Calculated properties

formula  space group  case  theory  remark  result
gaseous Sc(tBu)Cl2  -  name: (tert-butyl)dichloroscandium  binary-encounter-Bethe (BEB) theory on G0W0 levels//ωB97X-D3(BJ)  not checked against measurements  total electron-impact ionization cross section at 10 eV 0.229 Å²; total electron-impact ionization cross section at 12 eV 0.782 Å²; total electron-impact ionization cross section at 15 eV 3.60 Å²; total electron-impact ionization cross section at 20 eV 8.87 Å²; total electron-impact ionization cross section at 30 eV 16.0 Å²; total electron-impact ionization cross section at 50 eV 21.5 Å²
dissociation of adsorbed TaF5 into adsorbed TaF4 and F on the I-covered, Si-terminated TaSi2(10-12) surface (6.5 I nm⁻²)  -  A = 1.53 nm²  harmonic transition-state theory on optB88-vdW//rev-vdW-DF2  the same calculation in rev-vdW-DF2 missed its lab check on clean surfaces' barriers; the search may have missed a lower arrangement of the layer; may be too fast, as any rise to the separated fragments isn't counted  log10 of the reaction probability per collision from the gas (300 °C, if the layer doesn't block it) -12.1
V  Im-3m  in tension along [100], other stresses relaxed  r2SCAN  this method missed its lab check; in r2SCAN an instability sets in before the peak  ideal tensile strength (first peak of the true stress) 17.9 GPa; ratio of the ideal strength to the Young's modulus 0.106
4-atom Mn cluster on clean Si(100), p(2×2) asymmetric-dimer reconstruction  -  most stable configuration found, no reaction with the surface  r2SCAN+rVV10  this method missed its lab check; an atom lies within the surface; may include a change of the surface itself; the intact adatom is only metastable; its magnetic state differs between methods; the flat form isn't level  energy to detach one atom as an isolated adatom 0.23 eV